When BaTaSbO6 in P312, no. 149 is calculated with r²SCAN, the formation energy is -2.7 eV per atom.
When Y3Co in Pnma, no. 62 is calculated with HSE (remark: doubtful: it includes the strain energy of another functional's geometry), the formation energy is 0.0 eV per atom.